First-principles data

crystal, space group, method, E_form [eV atom⁻¹]
Ga4Al3P3Sb4, R3m, r2SCAN meta-GGA, -0.30